Simulation summary

Cs3BiTe3 [P213]; r2SCAN+rVV10; mean atomic volume: 49.1 Å³/atom
K2HgZn2GeTe6 [C2/c]; r2SCAN+rVV10; incompressibility: 22 GPa
Fe4HfP12 [#204]; r2SCAN with spin-orbit coupling; E_inv (r2SCAN, negative for inverted bands): 0.08 eV
Cr7Rb6Te10 [#12], temperature: 300; Boltzmann equation in PET-OMat, on a structure that the potential relaxed and DFT didn't; average fractional linewidth Γ/ω at T = 300 K from the phonon BTE with an ML potential: 10.55 %
SnCu2Li [#225], (111) slab; r2SCAN; WF: 3.17 eV
MoVLiN3 [#186]; r2SCAN; incompressibility: 205 GPa
ordered In0.2Al0.8As [#4], (100) slab; r2SCAN+rVV10; surface energy σ: 0.93 J/m2
Cu2MgGeTe4 [I-42m], temperature: 300; Boltzmann equation in r2SCAN; isotropic average of the lattice thermal conductivity tensor at 300 K (Boltzmann transport, r2SCAN meta-GGA): 6.40 W/m·K; κ_lat along the lowest-conductivity axis (T = 300 K, BTE, r²SCAN): 5.53 W/m·K; κph anisotropy ratio (max/min, 300 K, r2SCAN-BTE): 1.24; mean phonon Γ/ω at 300 K (r2SCAN BTE): 1.36 %; fraction of the phonon thermal conductivity carried by interband tunneling at 300 K (r2SCAN BTE): 1.32 %
AlCrVB2 [#63]; phonons alone in PBEsol, at 300 K; electron mean free path at 300 K: 5.0 nm
Li4TeO5 [I4/m]; r2SCAN; enthalpy of formation: -1.89 eV/atom
CuAu-type BiNa; G0W0 from r2SCAN; hot-electron lifetime at 2 eV (G0W0): 6.4 fs; mean free path for inelastic scattering of 2 eV electrons at the G0W0 level: 7.8 nm; mean free path for inelastic scattering of 5 eV electrons at the G0W0 level: 2.6 nm; inelastic lifetime τ of 2 eV holes in the G0W0 approximation: 3.7 fs; inelastic scattering length of holes at 2 eV in the G0W0 approximation: 3.7 nm
ordered In0.5Al0.5O [#227]; HSE06 with spin-orbit coupling where it matters, at 300 K; valence-band DOS effective mass md* from HSE06: 0.25 m_0
Ge3TeSe2 [#164]; r2SCAN+rVV10; magnetic moment per atom: 0.00 Bohr magnetons per atom
GaLiGeSe4 [#82]; DD-r2SCANH with spin-orbit coupling; calculated band gap: 2.94 eV
Ti2HfB6 [#166]; r2SCAN+rVV10; enthalpy of formation: -1.09 eV/atom
Cs4Al2O6 [#5], (401) slab; r2SCAN; surface energy σ: 0.43 J/m2
GdBO3 [C2/c]; r2SCAN; enthalpy of formation: -3.31 eV/atom
AlTaO4 (aluminium tantalate) [#65]; r2SCAN; ion-clamped dielectric constant: 4.27; lowest zone-centre optical mode frequency: 101 cm^-1; ω_max(Γ) with LO–TO splitting: 859 cm^-1; lowest polar transverse optical phonon frequency ωTO: 101 cm^-1; static birefringence: 5.61
WYBaKO6 [#131], (111) slab; r2SCAN+rVV10; surface energy σ: 1.42 J/m2
Y3Gd5O12 [#24]; r2SCAN; mean free path above which phonons carry half of the heat at 300 K (Boltzmann transport, r²SCAN): 142.3 nm; four-phonon scattering fraction for heat-carrying modes at 300 K from the Boltzmann transport equation with r2SCAN: 2.1 %
BaTaNbO6 [P-1]; r2SCANh; calculated band gap: 5.13 eV
BiZn2Sb3 [#76]; HSE06; calculated minimum direct band gap: 1.25 eV
Pd8SiS [#81]; r2SCAN; calculated band gap: 0.00 eV
Sc2Se2S [#166]; r2SCAN+rVV10; magnetic moment per atom: 0.00 Bohr magnetons per atom